4H-SiC, interstitial Ni atom (Ni$_{\mathrm{i}}$), 4H, charge q = 0, isotropic average | HSE06 (partly with r²SCAN force constants) + T-matrix and Boltzmann transport (remark: the same calculation in r2SCAN missed its lab check; from a small supercell, whose images affect the defect strongly) | κ$_{ph}$ (T = 300 K, n$_{def}$ = 1 × 10¹⁷ cm⁻³) 468 W m-1 K-1 | lattice thermal conductivity at 300 K for a defect concentration of 1 × 10¹⁸ cm⁻³ 443 W m-1 K-1 | κ$_L$ at 300 K with 1 × 10¹⁹ defects/cm³ 356 W m-1 K-1 | phonon thermal conductivity at 300 K and a defect density of 1 × 10²⁰ cm⁻³ 206 W m-1 K-1